[MACE-MPA-0 (machine-learned potential)] ordered Ge0.875Si0.125 (#8), +4.5% [100]/[010] shear strain: lowest q = 0 optical phonon frequency ν_opt (minus sign if imaginary) = 68.61 cm⁻¹
[LDA] Ni6AgSb (#187) (remark: doubtful): ΔEf = 0.0 eV per atom